Computed values

DFT (PBEsol) run on tetragonal In2Ir2La(100) surface in I4/mmm, no. 139, 8.6 Å film finished: surface energy = 1.17 J m⁻²
DFT (PBEsol) run on RuCoNi2 in P-6m2, (11-20) surface, 6.4 Å film finished: surface energy = 2.82 J m⁻²
HSE06 hybrid DFT run on orthorhombic ruthenium diboride(100) surface in Pmmn, no. 59, 18.5 Å film (remark: doubtful: it includes the strain energy of another functional's geometry) finished: surface energy = 2.84 J m⁻²
r2SCAN meta-GGA run on NpTe in Fm-3m, (110) surface, 4.3 Å film finished: surface energy = 0.59 J m⁻²
HSE06 hybrid DFT run on tetragonal Ag2Au2La(100) surface in I4/mmm, no. 139, 10.0 Å film (remark: doubtful: it includes the strain energy of another functional's geometry) finished: surface energy = 0.97 J m⁻²
r2SCAN meta-GGA run on orthorhombic GaCuAu4(100) surface in Cmmm, no. 65, 8.3 Å film finished: surface energy = 0.98 J m⁻²
mBEEF run on orthorhombic Zr2MgN3(001) surface in Pnma, no. 62, 14.3 Å film (remark: doubtful: it includes the strain energy of another functional's geometry) finished: surface energy = 2.34 J m⁻²
optPBE-vdW run on cubic BiNiIn(110) surface in F-43m, no. 216, 6.7 Å film (remark: doubtful: it includes the strain energy of another functional's geometry) finished: surface energy = 0.58 J m⁻²
mBEEF run on Sc3As2S in Immm, (001) surface, 11.3 Å film (remark: doubtful: it includes the strain energy of another functional's geometry) finished: surface energy = 1.42 J m⁻²
rVV10 run on tetragonal Np2Se5(001) surface in P42/nmc, no. 137, 5.2 Å film (remark: doubtful: it includes the strain energy of another functional's geometry) finished: surface energy = 0.49 J m⁻²
PET-OMAD-S (machine-learned potential) run on orthorhombic ScYGe2(010) surface in Pmc21, no. 26, 16.7 Å film finished: surface energy = 1.46 J m⁻²
DFT (PBEsol) run on orthorhombic Ga4ZrSc(010) surface in Imm2, no. 44, 13.1 Å film finished: surface energy = 1.72 J m⁻²
PET-OMat-S (machine-learned potential) run on tetragonal CrHf2N3(001) surface in I4/mmm, no. 139, 6.6 Å film finished: surface energy = 0.84 J m⁻²
HSE06 hybrid DFT run on tetragonal Al3Cu4W(110) surface in P4/mmm, no. 123, 7.8 Å film (remark: doubtful: it includes the strain energy of another functional's geometry) finished: surface energy = 1.25 J m⁻²
rev-vdW-DF2 run on MgY2Rh3 in P-3m1, (10-10) surface, 8.1 Å film (remark: doubtful: it includes the strain energy of another functional's geometry) finished: surface energy = 1.73 J m⁻²
vdW-DF2 run on CaMgIn in P-62m, (10-10) surface, 6.9 Å film (remark: doubtful: it includes the strain energy of another functional's geometry) finished: surface energy = 0.80 J m⁻²
HISS run on tetragonal CdZr(100) surface in P4/nmm, no. 129, 9.2 Å film (remark: doubtful: it includes the strain energy of another functional's geometry) finished: surface energy = 1.59 J m⁻²
r²SCAN+SOC run on orthorhombic tristrontium diarsenide(100) surface in Immm, no. 71, 9.1 Å film (remark: doubtful: it includes the strain energy of another functional's geometry) finished: surface energy = 0.76 J m⁻²
vdW-DF-cx run on MnP-type vanadium(II) sulfide(110) surface, 6.9 Å film (remark: doubtful: it includes the strain energy of another functional's geometry) finished: surface energy = 1.72 J m⁻²
PET-OMAD-S (machine-learned potential) run on MgSc4PdCu2 in R-3m, (11-20) surface, 4.7 Å film finished: surface energy = 1.10 J m⁻²
r2SCAN meta-GGA run on Nb4CoAs in P4/mcc, (101) surface, 3.9 Å film finished: surface energy = 2.05 J m⁻²
vdW-DF-C09 run on Ir2Ni in I4/mmm, (001) surface, 21.6 Å film (remark: doubtful: it includes the strain energy of another functional's geometry) finished: surface energy = 3.90 J m⁻²
PET-OMat-S (machine-learned potential) run on tetragonal NiHfSi2(100) surface in P4/nmm, no. 129, 14.6 Å film finished: surface energy = 1.87 J m⁻²
r2SCAN meta-GGA run on Co5CuAl6 in Cmmm, (010) surface, 18.2 Å film (remark: doubtful: it includes the strain energy of another functional's geometry) finished: surface energy = 2.23 J m⁻²
vdW-DF-C09 run on trigonal La2Sr(10-11) surface in P-3m1, no. 164, 15.5 Å film finished: surface energy = 0.96 J m⁻²
EAM (force field) run on tetragonal AuPdPt4(101) surface in P4/mmm, no. 123, 10.8 Å film finished: surface energy = 2.05 J m⁻²
DFT (PBEsol) run on tetragonal AlAuCa(100) surface in P4/nmm, no. 129, 6.4 Å film finished: surface energy = 1.07 J m⁻²
DFT (PBEsol) run on cubic IrFr3F6(110) surface in Fm-3m, no. 225, 13.6 Å film (remark: doubtful: the cells may differ in a second way, such as a distortion that only some of them made, so their differences needn't come from the stated change) finished: surface energy = 0.16 J m⁻²
r²SCAN+rVV10 run on Zr2Ti3Ni2 in C2/m, (010) surface, 9.7 Å film finished: surface energy = 2.32 J m⁻²
PET-OMat-S+D3(BJ) (machine-learned potential) run on orthorhombic Ag2GeTe3(110) surface in Cmc21, no. 36, 6.6 Å film finished: surface energy = 0.37 J m⁻²
PET-OMAD-S (machine-learned potential) run on tetragonal Pt4Ta3(110) surface in I4/mmm, no. 139, 4.7 Å film finished: surface energy = 1.99 J m⁻²
SevenNet-l3i5 (machine-learned potential) run on hexagonal Bi2GaHf6(10-10) surface in P-62m, no. 189, 13.1 Å film finished: surface energy = 0.80 J m⁻²